First-principles data

Task: estimate the rev-vdW-DF2 result for the band of the bend of OH bonded to Si (mixed with the Si-O stretch of OH bonded to Si; bend of OH bonded to Hf and Si; the higher in wavenumber of 2 such; one mode per cell) at the reacting site after the step Hf-O-H* + AlMe3 → Hf-O-AlMe2* + CH4 (earlier: HfCl4 binds at O-H and loses Cl as HCl, then H2O replaces the grafted group's Cl with OH, releasing HCl (three times)) on α-cristobalite SiO2(101) surface with 4.9 single silanol groups per nm² (simulation cell of 1.6 nm²) (remark: not checked against measurements; the product may have lower forms).
Answer: IR intensity per cell with the field normal to the surface 31 km/mol